Calculated properties

a-SiO2 with a surface OH coverage of 4.1 per nm², reaction O-H* + MoOCl4 → O-MoOCl3* + HCl at a full inhibitor layer of ethanol (bound by EtOH + OH* → C2H5O* + H2O; 3.4 per nm²), less one molecule per cell,, 1.45 nm² of surface per supercell by rev-vdW-DF2//r²SCAN+rVV10 (remark: not checked against measurements; one patch of a glass that a learned potential made; the separated products may be too high; the slab has a lower form) -> overall energy change of reaction from isolated reactants to isolated products 0.05 eV
surface reaction CCCHCHCC(ads) + O(ads) → CCCHCCC(ads) + OH(ads) on Mo(321) by r²SCAN+rVV10//rev-vdW-DF2 (remark: not checked against measurements) -> reaction energy relative to isolated adsorbed species, without coadsorbate interactions 0.85 eV
the reaction CH3C(C)O* + O* → CH2C(C)O* + OH* on Ru(10-15) by RPBE//rev-vdW-DF2 (remark: not checked against measurements) -> reaction energy relative to isolated adsorbed species, without coadsorbate interactions 0.03 eV